Computed values

1. rhombohedral Sb₂SnTe₄ in #166: r2SCAN+rVV10 energy of a vacancy of Te in a face 1.68 eV
2. rhombohedral Bi₂GeTe₄ in #166: r2SCAN+rVV10 energy of a vacancy of Te in a face 1.61 eV